{"compound": "SnCr2V", "space_group": "Ama2", "method": "MACE-MPA-0 (machine-learned potential)", "volume [Å^3/atom]": 14.8}
{"compound": "TaAu7", "space_group": "Im-3m", "method": "r²SCAN", "volume [Å^3/atom]": 17.6}